DFT results

We ran PBEsol on Mn₂FePtNi₂ (P4mm) and found that its E_f is -0.03 eV per atom.

We ran revTPSS on Ni7Al (Fm-3m) (remark: doubtful: it includes the strain energy of another functional's geometry) and found that its E_f is -0.20 eV per atom.

When CuCoSn₄ (I422) is calculated with PBEsol, the E_f is -0.05 eV per atom.

We ran N12 on YBiCu2Te4 (P2/m) and found that its E_f is -0.45 eV per atom.

When D022 niobium trialuminide is calculated with HSE06, the E_f is -0.53 eV per atom.

When La₃CuO₆ (P2/m) is calculated with r²SCAN+rVV10 (remark: doubtful: it includes the strain energy of another functional's geometry), the E_f is -3.08 eV per atom.

When Cr₂PdB₂ (Immm) is calculated with PBEsol (remark: not the ground state; doubtful), the E_f is -0.18 eV per atom.

When Co₅Ni₃Fe₂ (Amm2) is calculated with SevenNet-0 (machine-learned potential), the E_f is 0.00 eV per atom.

When V₂Si (I4/mmm) is calculated with r²SCAN, the E_f is -0.46 eV per atom.

When RuPtGe₂Si₂ (R3̄m) is calculated with PBEsol, the E_f is -0.31 eV per atom.

When Pb₃CdTe₄ (P4̄3m) is calculated with PBEsol, the E_f is -0.13 eV per atom.

We ran PBEsol on Al₆AsN₅ (P31m) and found that its E_f is -1.15 eV per atom.

When La₃Cu₂Ga₂ (C2/m) is calculated with PBEsol, the E_f is -0.37 eV per atom.

We ran PET-OMAD-S (machine-learned potential) on GaB5N3Sb3 (Cm) and found that its E_f is -0.05 eV per atom.

We ran vdW-DF-cx on Na₄ZnBi₂ (R3̄m) (remark: doubtful: it includes the strain energy of another functional's geometry) and found that its E_f is -0.22 eV per atom.

When ordered Si₀.₅Ge₀.₄Sn₀.₁ (Imm2) is calculated with LDA (remark: doubtful: it includes the strain energy of another functional's geometry), the E_f is 0.05 eV per atom.

When Ba₃TiAl₂O₉ (P3̄m1) is calculated with PBEsol, the E_f is -2.86 eV per atom.

When Cs₂KInF₄ (Cm) is calculated with WC, the E_f is -2.59 eV per atom.

When GeBi₂Te₄ (I4̄m2) is calculated with GAM, the E_f is 0.02 eV per atom. Measurements on GeBi2Te4 (R-3m) find a formation enthalpy of -114 kJ/mol.

We ran r²SCAN+SOC on Hf₂ZnAl (Amm2) and found that its E_f is -0.34 eV per atom.

When SrMgAg₂In₂ (P3̄m1) is calculated with PBEsol, the E_f is -0.30 eV per atom.

We ran r²SCAN on MnNi₂As (P4/mmm) (remark: doubtful) and found that its E_f is -0.25 eV per atom.

We ran vdW-DF3-opt1 on PbHg₅S₂Te₄ (P3m1) (remark: doubtful: it includes the strain energy of another functional's geometry) and found that its E_f is -0.07 eV per atom.

When TaV₂Si₆ (C222) is calculated with PBEsol, the E_f is -0.57 eV per atom.